Calculated properties

We ran r2SCAN on orthorhombic Sc5Ir6Sn (space group Immm, orthorhombic) and found that its average net Bader charge per Sc atom is 1.64 e, its average net Bader charge per Ir atom is -1.49 e and its average net Bader charge per Sn atom is 0.74 e.

We ran r2SCAN on cubic Ti6IrSb (space group Pm-3, cubic) and found that its zz component of the Ti electric-field-gradient tensor in its principal axis system is -4.73 ×10²¹ V/m², its Ti-site field-gradient asymmetry parameter is 0.10, its Ti quadrupolar coupling constant C_Q (absolute value) is 28.3 MHz, its Ti NQR frequency ν_NQR (highest line) is 6.05 MHz, its zz component of the Sb electric-field-gradient tensor in its principal axis system is 0.18 ×10²¹ V/m² and its Sb-site field-gradient asymmetry parameter is 0.82.

We ran r2SCAN on LaPt2GaAl (space group P4/nmm) and found that its La 5d PDOS per atom integrated over occupied states is 2.0, its occupied La 5d band center relative to the Fermi level is -2.77 eV, its La 4f PDOS per atom integrated over occupied states is 0.2, its occupied La 4f band center relative to the Fermi level is -2.15 eV, its Pt 5d PDOS per atom integrated over occupied states is 9.0 and its occupied Pt 5d band center relative to the Fermi level is -3.69 eV.

We ran r2SCAN+rVV10 on monoclinic Tl2PuBr2Cl4 (space group C2/m, monoclinic) and found that its minimum plutonium–chlorine bond distance d_min is 2.59 angstrom, its minimum plutonium–bromine bond distance d_min is 2.75 angstrom and its minimum thallium–chlorine bond distance d_min is 3.24 angstrom.